Calculations on the O_i^0 defect in triclinic TiMo3Se7Te (P1) (supercell of 24 atoms) with r2SCAN+rVV10 yield a largest host-atom relaxation distance of 0.603 Å.

Calculations on the C_i^0 defect in tetragonal Ta5Mo (P4/mmm) (supercell of 24 atoms) with r2SCAN yield a largest host-atom relaxation distance of 0.363 Å.

Calculations on the B_i^0 defect in tetragonal Ca2Pt3AuGe4 (P-4m2) (supercell of 30 atoms) with r2SCAN yield a largest host-atom relaxation distance of 0.548 Å.

With r2SCAN, we obtain for the V_F^0 defect (site 3 of 3) in monoclinic CaCoF5 (C2/c) (supercell of 28 atoms) (remark: not the ground state) a largest host-atom relaxation distance of 0.405 Å.

Calculations on the Bi_i^0 defect in tetragonal Hf5Bi4 (I4/m) (supercell of 27 atoms) with r2SCAN (remark: doubtful: the result may have an error that comes from the set-up or the analysis) yield a largest host-atom relaxation distance of 2.992 Å.

Calculations on the C_i^0 defect in hexagonal Rh3Zn (P6_3/mmc) (supercell of 24 atoms) with r2SCAN yield a largest host-atom relaxation distance of 0.080 Å.

With r2SCAN, we obtain for the Sn_i^0 defect in trigonal Zr6AuSn2 (P31m) (supercell of 27 atoms) a largest host-atom relaxation distance of 2.649 Å.

With r2SCAN, we obtain for the Si_i^0 defect in orthorhombic ordered Ge0.4Si0.6 (Imma) (supercell of 50 atoms) a largest host-atom relaxation distance of 0.123 Å.